Computed values

clean (001)-oriented monoclinic HfO$_{2}$ surface, surface Hf atom (bonded to 4 O, and to 2 Cl of the adsorbate; 0.8 Å below the adsorbate-free surface's top heavy atom) beside intact adsorbed ZrCl4, 0.95 nm⁻² coverage by r²SCAN ΔSCF on r²SCAN+rVV10 geometries (remark: its lab check passed, but had no case like this; the surface is metastable, as it has a lower form; partly dissociated, with a bond stretched by over 18%; a bond of the surface opens; less sure for a transition metal in a compound) -> ΔE$_{B}$(Hf 4f7/2) relative to the substrate line 0.29 eV, initial-state contribution to the substrate-referenced hafnium 4f7/2 binding-energy shift 0.21 eV, final-state component of the Hf 4f7/2 CLS (referenced to the substrate line) 0.08 eV
zinc-blende ZnS(110), with one H2S for each top Zn, a third of them split into SH and H, Hf atom (in Cl4Hf; bonded to 4 Cl, and to 2 S of the surface) of reacted HfCl4 (turned into Cl4H2HfS (with H2S from the slab, on S and Zn)), coverage 0.82 per nm² by r²SCAN ΔSCF on r²SCAN+rVV10 geometries (remark: not checked against measurements; the surface is metastable, as it has a lower form; other products may be lower; less sure, as electrons probably drifted into a level that the hole pulls down; less sure for a transition metal in a compound) -> Hf 4f7/2 CLS relative to Hf coordinated to 4 Cl in an isolated HfCl$_{4}$ molecule -2.13 eV, Hf 4f7/2 final-state shift (screening part only) vs. Hf bonded to 4 Cl in HfCl$_{4}$(g) -1.47 eV
bare (100)-oriented germanium surface with asymmetric dimers in a primitive (2×2) pattern, Hf atom (in C6H18HfN3; bonded to 2 N and 2 H, and to 2 Ge of the surface) of the adsorbed product of the step Hf(NMe2)3* → Hf(NMe2)2* + NMe2* (earlier: Hf(NMe2)4 dissociates at its bond to NMe2), 0.78 nm⁻² coverage by HSE06 ΔSCF on r²SCAN+rVV10 geometries (remark: not checked against measurements; the product may have lower forms; less sure, as electrons probably drifted into a level that the hole pulls down; less sure for a transition metal in a compound) -> XPS chemical shift of Hf 4f7/2 with respect to Hf bonded to 4 N in TDMAHf vapor 0.66 eV
β-Si3N4(0001) with 6.0 F and 6.0 NH per nm², Hf atom (bonded to 4 O, and to F of the surface) of intact adsorbed Hf(OMe)4, coverage 0.67 per nm² by PBEsol ΔSCF on r²SCAN+rVV10 geometries (remark: not checked against measurements; at best metastable, as a reacted form is lower; less sure for a transition metal in a compound) -> core-level Hf 4f7/2 binding-energy shift relative to Hf bonded to 4 O in gaseous Hf(OMe)4 -0.15 eV
α-cristobalite SiO$_{2}$(101) slab carrying 4.9 OCH$_{3}$ per nm² of surface, Hf atom (bonded to 4 Cl, and to 2 O of the surface) of intact adsorbed HfCl4, 0.61 nm⁻² coverage by PBEsol ΔSCF on r²SCAN+rVV10 geometries (remark: not checked against measurements; less sure for a transition metal in a compound) -> Hf 4f7/2 CLS relative to Hf coordinated to 4 Cl in an isolated HfCl$_{4}$ molecule -2.30 eV
AlN(0001) surface with three F atoms per four surface Al atoms, Hf atom (bonded to 4 N, and to 2 F of the surface) of intact adsorbed Hf(NMe2)4, 1.00 nm⁻² coverage by PBEsol ΔSCF on r²SCAN+rVV10 geometries (remark: not checked against measurements; the slab has an unscreened polarization field; partly dissociated, with a bond stretched by over 18%; a bond of the surface opens; less sure for a transition metal in a compound) -> XPS chemical shift of Hf 4f7/2 with respect to Hf bonded to 4 N in TDMAHf vapor 1.99 eV
amorphous InGaZnO4 with 6.9 OH per nm², Hf atom (bonded to 4 N, and to O of the surface) of intact adsorbed Hf(NEtMe)4, coverage 0.43 per nm² by HSE06 ΔSCF on r²SCAN+rVV10 geometries (remark: not checked against measurements; one small patch, and a learned potential made the glass; the surface is metastable, as it has a lower form; at best metastable, as a reacted form is lower; less sure for a transition metal in a compound) -> Hf 4f7/2 binding energy shift relative to Hf bonded to 4 N in gas-phase Hf(NEtMe)4 0.11 eV